Calculated properties

| crystal | symmetry | case | theory | remark | result |
|---|---|---|---|---|---|
| Ba6HfZr3O14 | Amm2 | - | r²SCAN | - | lattice parameter along the a axis 5.930 Å; unit cell dimension b 5.930 Å; lattice parameter c 21.83 Å; crystal density 6.489 g/cm^3; mean nearest-neighbour distance 2.256 Å |
| C2H4N2S2 | P21/c | at 4 GPa | HSE06+D3(BJ) | - | computed energy gap 3.12 eV |
| NaCa3Ta2O9 | P-3m1 | - | HSE06 | - | average volume per atom 13.2 Å³/atom |
| Li2CoCrO4 | C2/m | +1% uniaxial strain along [001] | PBEsol | - | d_max from O to its first coordination shell 2.176 Å; average transverse strain -0.250 % |
| Kr | Fm-3m | at 3 GPa | HSE06+D3 | - | average volume per atom 35.4 Å³/atom |
| La4CuAg5 | Amm2 | - | PBEsol | - | K_0 56 GPa |
| LiCuAl2Se2S2 | C2 | - | r²SCAN | doubtful | harmonic mean of the directional hole effective masses 1.336 m_0 |
| Rb4CuAu3O8 | Cm | at 1.5 GPa | PBEsol+DMFT | doubtful: the differences between the cells may be largely numerical noise or rounding | computed energy gap 0.77 eV |
| Ag2UO4 | Cmmm | - | PBEsol | - | average volume per atom 16.0 Å³/atom |
| In3B2As2Sb3 | Cm | - | PET-OMAD-S (machine-learned potential) | - | Debye temperature from elastic constants 247.9 K |
| Ni2CuSe6 | C2/m | - | r²SCAN | doubtful: it relaxed to a cell whose proportions differ from the given one's by over 8% | Debye temperature from elastic constants 223.8 K |
| Zr12In2BiSb | Fm-3 | - | r²SCAN | - | average volume per atom 22.6 Å³/atom |